4H-SiC, interstitial Al diffusion, path: the lowest for long-range travel within one plane, charge +1 / r2SCAN (remark: a rival form or path lies close; not checked against measurements) / migration energy E_m at ΔV/V_0 = -1.5% (hydrostatic): 1.299 eV / migration energy E_m at ΔV/V_0 = +1.5% (hydrostatic): 1.262 eV / hopping barrier for (001) biaxial strain of -2%: 1.593 eV / hopping barrier for (001) biaxial strain of +2%: 0.983 eV / lowest migration barrier over all orientations with uniaxial stress along [100] giving -1% strain: 1.222 eV / lowest migration barrier over all orientations with uniaxial stress along [100] giving +1% strain: 1.126 eV
monoclinic HfO2, interstitial vanadium diffusion, path: the lowest for long-range travel along one line, charge +2 / r2SCAN (remark: a rival form or path lies close; the supercell may bias an open shell's anisotropy; not checked against measurements) / migration energy E_m at ΔV/V_0 = -1.5% (hydrostatic): 2.831 eV / migration energy E_m at ΔV/V_0 = +1.5% (hydrostatic): 2.465 eV / hopping barrier for (001) biaxial strain of -2%: 2.877 eV / E_m under [100] uniaxial stress at -1% strain: 2.763 eV / E_m under [100] uniaxial stress at +1% strain: 2.530 eV
B31 NiSi, diffusion of Ni-site Al via Ni vacancies, path: the lowest for long-range travel along one line / PBEsol (remark: a rival form or path lies close; not checked against measurements) / migration energy E_m at ΔV/V_0 = -1.5% (hydrostatic): 2.638 eV / migration energy E_m at ΔV/V_0 = +1.5% (hydrostatic): 2.409 eV / hopping barrier for (001) biaxial strain of +2%: 2.157 eV / E_m under [100] uniaxial stress at -1% strain: 2.621 eV / E_m under [100] uniaxial stress at +1% strain: 2.424 eV
diamond cubic Si, diffusion of Si-site As via Si vacancies, path: the lowest for long-range travel, charge 0 / r2SCAN (remark: a rival form or path lies close; this method missed its lab check) / migration energy E_m at ΔV/V_0 = -1.5% (hydrostatic): 1.053 eV / migration energy E_m at ΔV/V_0 = +1.5% (hydrostatic): 1.240 eV / E_m at -2% biaxial (001) in-plane strain, most favourable orientation: 1.130 eV / E_m at +2% biaxial (001) in-plane strain, most favourable orientation: 1.351 eV / lowest migration barrier over all orientations with uniaxial stress along [110] giving -1% strain: 1.181 eV / lowest migration barrier over all orientations with uniaxial stress along [110] giving +1% strain: 1.135 eV
zinc-blende GaAs (F-43m, No. 216), interstitial Al diffusion, path: the lowest for long-range travel, charge +1 / r2SCAN (remark: a rival form or path lies close; this method missed its lab check) / migration energy E_m at ΔV/V_0 = -1.5% (hydrostatic): 1.465 eV / migration energy E_m at ΔV/V_0 = +1.5% (hydrostatic): 1.397 eV / E_m at -2% biaxial (001) in-plane strain, most favourable orientation: 1.452 eV / E_m at +2% biaxial (001) in-plane strain, most favourable orientation: 1.351 eV / lowest migration barrier over all orientations with uniaxial stress along [110] giving -1% strain: 1.413 eV / lowest migration barrier over all orientations with uniaxial stress along [110] giving +1% strain: 1.384 eV
wurtzite ZnO, diffusion of Zn-site Li via Zn vacancies, path: the lowest for long-range travel within one plane, charge -3 / r2SCAN (remark: the pair may not be bound; a rival form or path lies close; a loosely converged saddle; not checked against measurements) / migration energy E_m at ΔV/V_0 = -1.5% (hydrostatic): 0.980 eV / migration energy E_m at ΔV/V_0 = +1.5% (hydrostatic): 1.101 eV / hopping barrier for (001) biaxial strain of -2%: 0.925 eV / hopping barrier for (001) biaxial strain of +2%: 1.171 eV / lowest migration barrier over all orientations with uniaxial stress along [100] giving -1% strain: 0.979 eV
theta-Al2O3, diffusion of O-site F via O vacancies, path: the lowest for long-range travel along one line, charge +3 / r2SCAN (remark: the pair may not be bound; a rival form or path lies close; not checked against measurements) / migration energy E_m at ΔV/V_0 = -1.5% (hydrostatic): 1.856 eV / migration energy E_m at ΔV/V_0 = +1.5% (hydrostatic): 1.796 eV / hopping barrier for (001) biaxial strain of -2%: 1.889 eV / hopping barrier for (001) biaxial strain of +2%: 1.804 eV / E_m under [100] uniaxial stress at -1% strain: 1.720 eV / E_m under [100] uniaxial stress at +1% strain: 1.933 eV
Nb (Im-3m), Si migration by the vacancy mechanism, path: the lowest for long-range travel, on Nb's site, paired with a vacancy of Nb / PBEsol (remark: this method makes the host too soft in shear; an unconfirmed saddle; this method missed its lab check) / migration energy E_m at ΔV/V_0 = -1.5% (hydrostatic): 0.872 eV / migration energy E_m at ΔV/V_0 = +1.5% (hydrostatic): 0.794 eV / E_m at -2% biaxial (110) in-plane strain, most favourable orientation: 0.857 eV / E_m at +2% biaxial (110) in-plane strain, most favourable orientation: 0.825 eV / lowest migration barrier over all orientations with uniaxial stress along [100] giving -1% strain: 0.856 eV / lowest migration barrier over all orientations with uniaxial stress along [100] giving +1% strain: 0.851 eV
α-quartz SiO2 (P3221), Pd migration by the interstitial mechanism, path: the lowest for long-range travel along one line, charge 0 / r2SCAN (remark: a rival form or path lies close; not checked against measurements) / migration energy E_m at ΔV/V_0 = -1.5% (hydrostatic): 0.062 eV / migration energy E_m at ΔV/V_0 = +1.5% (hydrostatic): 0.050 eV / hopping barrier for (001) biaxial strain of -2%: 0.067 eV / hopping barrier for (001) biaxial strain of +2%: 0.068 eV / lowest migration barrier over all orientations with uniaxial stress along [100] giving -1% strain: 0.057 eV / lowest migration barrier over all orientations with uniaxial stress along [100] giving +1% strain: 0.044 eV
fluorite-type CoSi2, diffusion of Si-site B via Si vacancies, path: the lowest for long-range travel / PBEsol (remark: a rival form or path lies close; not checked against measurements) / migration energy E_m at ΔV/V_0 = -1.5% (hydrostatic): 1.304 eV / migration energy E_m at ΔV/V_0 = +1.5% (hydrostatic): 1.228 eV / E_m at -2% biaxial (001) in-plane strain, most favourable orientation: 1.216 eV / E_m at +2% biaxial (001) in-plane strain, most favourable orientation: 1.164 eV / lowest migration barrier over all orientations with uniaxial stress along [100] giving -1% strain: 1.259 eV / lowest migration barrier over all orientations with uniaxial stress along [100] giving +1% strain: 1.248 eV
zinc-blende GaP (F-43m, No. 216), interstitial Al diffusion, path: the lowest for long-range travel, charge +3 / r2SCAN (remark: not checked against measurements) / migration energy E_m at ΔV/V_0 = -1.5% (hydrostatic): 1.190 eV / migration energy E_m at ΔV/V_0 = +1.5% (hydrostatic): 1.182 eV / E_m at -2% biaxial (001) in-plane strain, most favourable orientation: 1.184 eV / E_m at +2% biaxial (001) in-plane strain, most favourable orientation: 1.166 eV / lowest migration barrier over all orientations with uniaxial stress along [110] giving -1% strain: 1.177 eV / lowest migration barrier over all orientations with uniaxial stress along [110] giving +1% strain: 1.175 eV
zinc-blende AlAs, interstitial P diffusion, path: the lowest for long-range travel, charge -1 / r2SCAN (remark: not checked against measurements) / migration energy E_m at ΔV/V_0 = -1.5% (hydrostatic): 1.023 eV / migration energy E_m at ΔV/V_0 = +1.5% (hydrostatic): 1.018 eV / E_m at -2% biaxial (001) in-plane strain, most favourable orientation: 0.976 eV / E_m at +2% biaxial (001) in-plane strain, most favourable orientation: 0.948 eV / lowest migration barrier over all orientations with uniaxial stress along [110] giving -1% strain: 1.022 eV / lowest migration barrier over all orientations with uniaxial stress along [110] giving +1% strain: 0.978 eV